DFT results

ordered AgInZrTe1.5Se1.5 (space group Pm, No. 6) was studied in HSE06 (remark: doubtful: it includes the strain energy of another functional's geometry), where its mixing energy relative to AgInZrTe3 and AgInZrSe3 in the P21/m structure equals 27.86 meV atom⁻¹.